First-principles data

With r2SCAN+rVV10, we obtain for a neutral P atom on N's site in H-covered AlN(000-1) (H on three top atoms in four, 1.00 nm² cell) (remark: this method missed its lab check; includes a rearrangement of the surface) a segregation energy from the fifth atomic layer to a covered top-layer site (negative if favourable) of -1.07 eV, a segregation energy to a threefold site of the outermost atomic layer from the fifth (negative values favor segregation) of -2.37 eV and a segregation energy from the fifth to the third atomic layer (negative if favorable) of -0.12 eV.
With rev-vdW-DF2//r2SCAN+rVV10, we obtain for a neutral B atom on Al's site in H-precovered AlN(0001) (H-covered to 0.75 monolayer, 1.00 nm² periodic surface cell) (remark: r2SCAN+rVV10 missed its lab check) a segregation energy from the fifth atomic layer to a covered top-layer site (negative if favourable) of -0.93 eV, a segregation energy to a threefold site of the outermost atomic layer from the fifth (negative values favor segregation) of -1.22 eV and a segregation energy from the fifth to the third atomic layer (negative if favorable) of -0.19 eV.
Calculations on a neutral Sb atom on N's site in AlN (000-1) surface, H-covered (H atop 3 of 4 outermost atoms, 1.00 nm² lateral cell) with RPBE//r2SCAN+rVV10 (remark: r2SCAN+rVV10 missed its lab check; includes a rearrangement of the surface) yield a segregation energy from the fifth atomic layer to the top atomic layer (a covered site) (negative if favourable) of -4.08 eV, a segregation energy from the fifth atomic layer to the top atomic layer (a threefold site) (negative if favourable) of -5.47 eV and a segregation energy from the fifth atomic layer to the third atomic layer, negative if favourable of -0.44 eV.